DFT-HSE06 run on m-zirconium dioxide, point defect F_O, energetically preferred configuration in each charge state (remark: not checked against measurements) finished: ε(+1/0) − Ev = 5.10 eV, ∂(ε(+1/0) − E_VBM)/∂P = 9 meV/GPa, d[EC − ε(+1/0)]/dP = -13 meV/GPa
ωB97M(2)//PBE0-D3(BJ) run on gas-phase reaction Nb(OiPr)5 → Nb(OH)(OiPr)4 + propene (remark: not checked against measurements) finished: ΔH‡ (298 K), one step = 223.0 kJ mol⁻¹